formula & symmetry & system & method & remark & electron affinity χ [eV] & expt. \\
\hline
matlockite-type SrFCl(100) & P4/nmm, no. 129 & 10.4 Å thick & DFT (PBE) & - & 1.44 & - \\
Ge2SiN4 & P21/m & (010) surface, 6.1 Å film & HSE06@PBE & - & 4.51 & - \\
HfZrO4 & - & sheet & r2SCAN meta-GGA & - & 3.15 & - \\
Janus PtSSe & - & 2D sheet, 2-layer stack & PBE+D3(BJ) & doubtful & 5.32 & - \\
CdZn$_3$S$_4$(11$\bar{2}$0) & P3m1, no. 156 & 9.8 Å thick & DFT (PBE) & - & 3.96 & - \\
Pb$_2$Be$_2$MgS$_5$(100) & C2/m, no. 12 & 12.9 Å thick & DFT (PBE) & - & 4.49 & - \\
Al$_2$PAs(11$\bar{2}$0) & R3m, no. 160 & 7.9 Å thick & HSEsol & - & 4.12 & - \\
alpha-SnO & P4/nmm & sheet, 2 layers & DFT (PBEsol) & - & 3.60 & SnO (P4/nmm): electron affinity = 3.8 eV (printed film about 4 nm thick, UPS) \\